compound  symmetry  theory  result
LaCa₂GeN  P4/mmm, no. 123  DFT-r2SCAN  electron occupation of the 4p subshell per germanium atom 3.8; Ge 4p-band center vs. E_F (occupied states) -1.38 eV; electron occupation of the 2p subshell per nitrogen atom 4.5; N 2p-band center vs. E_F (occupied states) -2.64 eV
WCoCa₂O₆  R3, no. 146  r²SCAN+U  electron occupation of the 3d subshell per cobalt atom 7.2; occupied Co 3d band centre relative to the VBM -2.53 eV; electron occupation of the 5d subshell per tungsten atom 3.0; occupied W 5d band centre relative to the VBM -5.09 eV; electron occupation of the 2p subshell per oxygen atom 5.1; occupied O 2p band centre relative to the VBM -3.11 eV
AlPt₇Ca₂P₃  I4̄m2, no. 119  DFT-r2SCAN  electron occupation of the 5d subshell per platinum atom 8.9; Pt 5d-band center vs. E_F (occupied states) -4.01 eV; electron occupation of the 3p subshell per aluminum atom 2.2; Al 3p-band center vs. E_F (occupied states) -5.10 eV; electron occupation of the 3p subshell per phosphorus atom 3.9; P 3p-band center vs. E_F (occupied states) -4.98 eV
InPdTe  F4̄3m, no. 216  DFT-r2SCAN  electron occupation of the 4d subshell per palladium atom 9.3; Pd 4d-band center vs. E_F (occupied states) -3.20 eV; electron occupation of the 5s subshell per indium atom 1.4; In 5s-band center vs. E_F (occupied states) -5.17 eV; electron occupation of the 5p subshell per indium atom 1.6; electron occupation of the 5s subshell per tellurium atom 1.7
MnBi₂Ba₃O₉  P3̄m1, no. 164  r²SCAN+U  electron occupation of the 5p subshell per barium atom 5.9; Ba 5p-band center vs. E_F (occupied states) -11.69 eV; electron occupation of the 6s subshell per bismuth atom 1.2; Bi 6s-band center vs. E_F (occupied states) -9.04 eV; electron occupation of the 6p subshell per bismuth atom 1.2; Bi 6p-band center vs. E_F (occupied states) -5.09 eV
ZnAu₂Cu  P4/mmm, no. 123  DFT-r2SCAN  electron occupation of the 3d subshell per copper atom 9.8; Cu 3d-band center vs. E_F (occupied states) -2.68 eV; electron occupation of the 5d subshell per gold atom 9.8; Au 5d-band center vs. E_F (occupied states) -5.05 eV; electron occupation of the 3d subshell per zinc atom 10; Zn 3d-band center vs. E_F (occupied states) -7.84 eV
SnTiZr  I4/mmm, no. 139  DFT-r2SCAN  electron occupation of the 5p subshell per tin atom 3.2; Sn 5p-band center vs. E_F (occupied states) -2.66 eV
TaRhPdPt  I-4m2  DFT-r2SCAN  electron occupation of the 5d subshell per platinum atom 8.8; Pt 5d-band center vs. E_F (occupied states) -3.87 eV
In₃PtPu₃Ge₂  P6̄2m, no. 189  DFT-r2SCAN  electron occupation of the 4p subshell per germanium atom 2.7; Ge 4p-band center vs. E_F (occupied states) -2.69 eV
Zn₈Cu  I4/mmm, no. 139  DFT-r2SCAN  electron occupation of the 3d subshell per copper atom 9.8; Cu 3d-band center vs. E_F (occupied states) -3.59 eV; electron occupation of the 3d subshell per zinc atom 10; Zn 3d-band center vs. E_F (occupied states) -8.04 eV
PaPtNaS₃  Cmcm, no. 63  DFT-r2SCAN  electron occupation of the 5d subshell per platinum atom 8.8; occupied Pt 5d band centre relative to the VBM -3.13 eV; electron occupation of the 6d subshell per protactinium atom 2.9; electron occupation of the 5f subshell per protactinium atom 1.7; occupied Pa 5f band centre relative to the VBM -1.86 eV; electron occupation of the 3p subshell per sulfur atom 4.5
Na8GeP4  Fd-3m  DFT-r2SCAN  electron occupation of the 4s subshell per germanium atom 1.3; occupied Ge 4s band centre relative to the VBM -9.06 eV; electron occupation of the 4p subshell per germanium atom 2.6; electron occupation of the 3p subshell per phosphorus atom 4.5; occupied P 3p band centre relative to the VBM -1.17 eV
Co₄Hf₅  C2/m, no. 12  DFT-r2SCAN  electron occupation of the 5d subshell per hafnium atom 3.1; Hf 5d-band center vs. E_F (occupied states) -2.30 eV; electron occupation of the 3d subshell per cobalt atom 7.9; Co 3d-band center vs. E_F (occupied states) -1.99 eV
CuDyGe  P6₃mc, no. 186  DFT-r2SCAN  electron occupation of the 5d subshell per dysprosium atom 2.2; Dy 5d-band center vs. E_F (occupied states) -3.02 eV; electron occupation of the 3d subshell per copper atom 9.7; Cu 3d-band center vs. E_F (occupied states) -3.64 eV; electron occupation of the 4s subshell per germanium atom 1.4; Ge 4s-band center vs. E_F (occupied states) -9.19 eV
WSe₆ICl₆  P1̄, no. 2  r²SCAN+U+rVV10  electron occupation of the 5d subshell per tungsten atom 4.1; electron occupation of the 4p subshell per selenium atom 3.9; occupied Se 4p band centre relative to the VBM -2.95 eV; electron occupation of the 5p subshell per iodine atom 4.9; occupied I 5p band centre relative to the VBM -1.81 eV; electron occupation of the 3p subshell per chlorine atom 5.4
C₁₀H₁₂O₄  P2₁, no. 4  r²SCAN+rVV10  electron occupation of the 2p subshell per carbon atom 2.7; occupied C 2p band centre relative to the VBM -4.14 eV; electron occupation of the 1s subshell per hydrogen atom 0.7; occupied H 1s band centre relative to the VBM -4.24 eV; electron occupation of the 2p subshell per oxygen atom 4.5; occupied O 2p band centre relative to the VBM -3.11 eV
NbNi2Te2Se  P21/m  r²SCAN+rVV10  electron occupation of the 5p subshell per tellurium atom 4.2; Te 5p-band center vs. E_F (occupied states) -3.39 eV; electron occupation of the 4p subshell per selenium atom 4.4; Se 4p-band center vs. E_F (occupied states) -3.98 eV
BiY₂Rb₃Se₆  C2/m, no. 12  r²SCAN+rVV10  electron occupation of the 4p subshell per rubidium atom 6.0; occupied Rb 4p band centre relative to the VBM -10.46 eV; electron occupation of the 4d subshell per yttrium atom 1.7; electron occupation of the 6s subshell per bismuth atom 2.0; occupied Bi 6s band centre relative to the VBM -9.66 eV; electron occupation of the 6p subshell per bismuth atom 2.2
C₁₆H₁₂N₂O₂  P1̄, no. 2  r²SCAN+rVV10  electron occupation of the 2p subshell per carbon atom 2.7; occupied C 2p band centre relative to the VBM -5.19 eV; electron occupation of the 1s subshell per hydrogen atom 0.7; occupied H 1s band centre relative to the VBM -6.16 eV; electron occupation of the 2p subshell per oxygen atom 4.7; occupied O 2p band centre relative to the VBM -3.00 eV
PbAl12O19  P63/mmc  DFT-r2SCAN  electron occupation of the 2p subshell per oxygen atom 5.2; occupied O 2p band centre relative to the VBM -3.25 eV
Na2BaCaCl6  R3  r²SCAN+rVV10  electron occupation of the 5p subshell per barium atom 6.0; occupied Ba 5p band centre relative to the VBM -10.27 eV; electron occupation of the 3p subshell per chlorine atom 5.8; occupied Cl 3p band centre relative to the VBM -0.83 eV
SnIn₃Sc₄  Pmma, no. 51  DFT-r2SCAN  electron occupation of the 3d subshell per scandium atom 1.9; Sc 3d-band center vs. E_F (occupied states) -1.50 eV; electron occupation of the 5s subshell per indium atom 1.2; In 5s-band center vs. E_F (occupied states) -6.00 eV; electron occupation of the 5p subshell per indium atom 2.4; In 5p-band center vs. E_F (occupied states) -2.72 eV
Sc2Pd9Sb  P4/mmm  DFT-r2SCAN  electron occupation of the 3d subshell per scandium atom 1.7; Sc 3d-band center vs. E_F (occupied states) -2.66 eV; electron occupation of the 4d subshell per palladium atom 9.3; Pd 4d-band center vs. E_F (occupied states) -2.87 eV; electron occupation of the 5s subshell per antimony atom 1.6; Sb 5s-band center vs. E_F (occupied states) -9.90 eV
La2Co2Al2C  C2/m  DFT-r2SCAN  electron occupation of the 3p subshell per aluminum atom 2.2; Al 3p-band center vs. E_F (occupied states) -2.12 eV; electron occupation of the 2p subshell per carbon atom 3.1; C 2p-band center vs. E_F (occupied states) -3.73 eV
Ti₃AgBa₄O₁₂  Im3̄m, no. 229  DFT-r2SCAN  electron occupation of the 2p subshell per oxygen atom 5.1; O 2p-band center vs. E_F (occupied states) -2.07 eV
PuLaNI₂Br  C2/m, no. 12  r²SCAN+rVV10  electron occupation of the 4p subshell per bromine atom 5.2; occupied Br 4p band centre relative to the VBM -4.17 eV
VTlCs₂OF₅  I4mm, no. 107  r²SCAN+U  electron occupation of the 5p subshell per cesium atom 5.9; occupied Cs 5p band centre relative to the VBM -7.53 eV; electron occupation of the 6s subshell per thallium atom 1.8; occupied Tl 6s band centre relative to the VBM -3.36 eV; electron occupation of the 6p subshell per thallium atom 0.5; occupied Tl 6p band centre relative to the VBM -5.21 eV
Sn₃Y₅Se  P6₃/mcm, no. 193  DFT-r2SCAN  electron occupation of the 4d subshell per yttrium atom 2.0; Y 4d-band center vs. E_F (occupied states) -2.35 eV; electron occupation of the 5s subshell per tin atom 1.4; Sn 5s-band center vs. E_F (occupied states) -7.51 eV; electron occupation of the 5p subshell per tin atom 3.2; Sn 5p-band center vs. E_F (occupied states) -2.09 eV
In₂AgMgSr  Imm2, no. 44  DFT-r2SCAN  electron occupation of the 4d subshell per silver atom 9.8; Ag 4d-band center vs. E_F (occupied states) -5.12 eV; electron occupation of the 5s subshell per indium atom 1.4; In 5s-band center vs. E_F (occupied states) -5.47 eV; electron occupation of the 5p subshell per indium atom 2.8; In 5p-band center vs. E_F (occupied states) -2.13 eV
LiK₂CsCl₄  Cmcm, no. 63  r²SCAN+rVV10  electron occupation of the 5p subshell per cesium atom 6.0; occupied Cs 5p band centre relative to the VBM -6.04 eV; electron occupation of the 3p subshell per potassium atom 6.0; occupied K 3p band centre relative to the VBM -10.79 eV; electron occupation of the 3p subshell per chlorine atom 5.8; occupied Cl 3p band centre relative to the VBM -0.68 eV
K₄GeO₃N₂H₄  P2₁/c, no. 14  DFT-r2SCAN  electron occupation of the 3p subshell per potassium atom 6.0; occupied K 3p band centre relative to the VBM -12.59 eV; electron occupation of the 4s subshell per germanium atom 0.6; occupied Ge 4s band centre relative to the VBM -6.65 eV; electron occupation of the 4p subshell per germanium atom 1.1; occupied Ge 4p band centre relative to the VBM -3.35 eV
Pd₃Sr₂As₃  Immm, no. 71  DFT-r2SCAN  electron occupation of the 4d subshell per palladium atom 9.4; Pd 4d-band center vs. E_F (occupied states) -3.05 eV; electron occupation of the 4s subshell per arsenic atom 1.7; As 4s-band center vs. E_F (occupied states) -11.34 eV; electron occupation of the 4p subshell per arsenic atom 3.9; As 4p-band center vs. E_F (occupied states) -3.40 eV